First-principles data

Lu₂Ba₂O₅ (Ima2, No. 46) was studied in r2SCANh, where its computed band-gap energy equals 3.5 eV.